r2SCAN predicts that an In atom (neighbours O at 2.09, 2.10 and 2.13 Å; nearest metal Ga at 3.29 Å; 1.86 Å from the defect) with the most spin in its sphere at an O vacancy holding one H (charge 0; as H on metal; the missing O was bonded to 3 In and 1 Zn; nearest metals In at 1.9 Å, In at 2.4 Å, Zn at 2.5 Å, In at 2.6 Å and Zn at 3.6 Å) in amorphous phase of In-Ga-Zn-O with 4:2:3 cation stoichiometry (remark: a learned potential made the glass; it may ionize in a larger cell; this form is never the stable one in HSE06) has a net s spin on the atom (in its PAW sphere) of 0.206 electrons, a net p spin on the atom (in its PAW sphere) of 0.094 electrons and a net d spin on the atom (in its PAW sphere) of -0.006 electrons.
r2SCAN gives an In atom (neighbours O at 2.06, 2.13, 2.14, 2.19, 2.26 and 2.53 Å; nearest metal Ga at 3.07 Å; 4.97 Å from the defect) at an O vacancy with one H 4.0 Å away (charge 0; as H on metal; the missing O was bonded to 2 In and 2 Ga; the metals nearest to the vacant site are In at 1.7 Å, Zn at 1.8 Å, Ga at 2.2 Å, Ga at 3.2 Å and Ga at 3.6 Å) in amorphous phase of In-Ga-Zn-O with 2:3:1 cation stoichiometry (remark: a learned potential made the glass; it may ionize in a larger cell; this form is never the stable one in HSE06) a net s spin on the atom (in its PAW sphere) of 0.004 electrons, a net p spin on the atom (in its PAW sphere) of 0.001 electrons and a net d spin on the atom (in its PAW sphere) of 0.000 electrons.
HSE06 on r²SCAN geometries gives an In atom (neighbours O at 2.03, 2.19, 2.24, 2.31 and 2.39 Å; nearest metal Ga at 3.26 Å; 1.79 Å from the defect) at an O vacancy with one H 4.0 Å away (charge 0; as H on metal; the missing O was bonded to 3 In and 1 Ga; the metals nearest to the vacant site are In at 1.8 Å, In at 1.9 Å, In at 2.5 Å, In at 3.3 Å and In at 3.4 Å) in amorphous phase of In-Ga-Zn-O with 4:1:1 cation stoichiometry (remark: a learned potential made the glass; it may ionize in a larger cell; this form is never the stable one in HSE06) a net s spin on the atom (in its PAW sphere) of 0.061 electrons, a net p spin on the atom (in its PAW sphere) of 0.041 electrons and a net d spin on the atom (in its PAW sphere) of 0.008 electrons.
r2SCAN predicts that an O atom (neighbours Ga at 1.80 Å (which has 4 O), Ga at 1.86 Å (5 O), In at 2.14 Å (4 O); 3.3 Å from the defect) at an O vacancy with one H 2.8 Å away (charge 0; as H on metal; the missing O was bonded to 1 In and 2 Ga; the metals nearest to the vacant site are Ga at 2.1 Å, In at 2.2 Å, Ga at 2.6 Å, In at 2.8 Å and Ga at 3.2 Å) in a-In-Ga-O (cation ratio In:Ga = 1:5) (remark: a learned potential made the glass; this form is never the stable one in HSE06) has a net s spin on the atom (in its PAW sphere) of 0.012 electrons and a net p spin on the atom (in its PAW sphere) of 0.066 electrons.
r2SCAN predicts that an H atom (neighbours Ga at 1.62 Å (which has 3 O), Zn at 1.79 Å (3 O); nearest O at 2.58 and 2.61 Å) at an O vacancy with one H 2.2 Å away (charge 0; as H on metal; the missing O was bonded to 2 Ga and 1 Zn; the metals nearest to the vacant site are Ga at 1.8 Å, Ga at 2.0 Å, Zn at 2.4 Å, Ga at 3.1 Å and Ga at 3.1 Å) in a-Ga-Zn-O (cation ratio Ga:Zn = 5:1) (remark: a learned potential made the glass; this form is never the stable one in HSE06) has a net s spin on the atom (in its PAW sphere) of 0.002 electrons.
HSE06 on r²SCAN geometries gives an In atom (neighbours O at 2.09, 2.11, 2.16 and 2.28 Å; nearest metal Ga at 2.81 Å; 3.17 Å from the defect) with the most spin in its sphere at an O vacancy (charge +1; the missing O was bonded to 2 In, 1 Ga and 1 Zn; nearest metals Ga at 2.2 Å, Zn at 2.2 Å, In at 2.4 Å, In at 2.7 Å and In at 3.2 Å) in amorphous phase of In-Ga-Zn-O with 2:1:1 cation stoichiometry (remark: a learned potential made the glass; this form is never the stable one in HSE06) a net s spin on the atom (in its PAW sphere) of 0.143 electrons, a net p spin on the atom (in its PAW sphere) of 0.070 electrons and a net d spin on the atom (in its PAW sphere) of 0.005 electrons.
r2SCAN predicts that an In atom (neighbours O at 2.09, 2.10, 2.12, 2.13 and 2.22 Å; nearest metal Zn at 2.91 Å; 5.07 Å from the defect) at an O vacancy holding one H (charge 0; as H on metal; the missing O was bonded to 1 Ga and 2 Zn; nearest metals Ga at 1.9 Å, Zn at 1.9 Å, Zn at 2.2 Å, Zn at 3.4 Å and Ga at 3.8 Å) in amorphous InGaZnO4 (remark: a learned potential made the glass; it may ionize in a larger cell; this form is never the stable one in HSE06) has a net s spin on the atom (in its PAW sphere) of 0.008 electrons, a net p spin on the atom (in its PAW sphere) of 0.002 electrons and a net d spin on the atom (in its PAW sphere) of 0.001 electrons.
r2SCAN gives an H atom (neighbours Zn at 1.72 Å (which has 3 O), In at 1.87 Å (3 O); nearest O at 2.65 and 2.77 Å) at an O vacancy with one H 3.3 Å away (charge 0; as H on metal; the missing O was bonded to 1 In and 2 Zn; the metals nearest to the vacant site are In at 2.0 Å, In at 2.0 Å, In at 2.6 Å, In at 2.7 Å and In at 3.8 Å) in a-In-Zn-O (cation ratio In:Zn = 2:1) (remark: a learned potential made the glass; it may ionize in a larger cell; this form is never the stable one in HSE06) a net s spin on the atom (in its PAW sphere) of 0.031 electrons.
LAK on r²SCAN geometries gives an O atom (neighbours Ga at 1.88 Å (which has 4 O), Ga at 1.91 Å (3 O), Zn at 2.01 Å (4 O); 5.33 Å from the defect) at an O vacancy holding one H (charge 0; as H on metal; the missing O was bonded to 2 Ga and 1 Zn; nearest metals Ga at 1.5 Å, Zn at 2.0 Å, In at 3.0 Å, Zn at 3.2 Å and Zn at 3.3 Å) in amorphous In-Ga-Zn oxide (In:Ga:Zn = 1:1:2) (remark: a learned potential made the glass; this form is never the stable one in HSE06) a net s spin on the atom (in its PAW sphere) of 0.011 electrons and a net p spin on the atom (in its PAW sphere) of 0.050 electrons.
r2SCAN predicts that an O atom (neighbours Ga at 1.86 Å (which has 4 O), Ga at 1.98 Å (5 O), Zn at 2.02 Å (3 O); 2.98 Å from the defect) at an O vacancy holding one H (charge 0; as H on metal; the missing O was bonded to 1 Ga and 3 Zn; nearest metals Ga at 2.0 Å, Zn at 2.0 Å, Zn at 2.3 Å, Zn at 2.4 Å and Ga at 3.6 Å) in a-Ga-Zn-O (cation ratio Ga:Zn = 1:2) (remark: a learned potential made the glass; this form is never the stable one in HSE06) has a net s spin on the atom (in its PAW sphere) of 0.006 electrons and a net p spin on the atom (in its PAW sphere) of 0.051 electrons.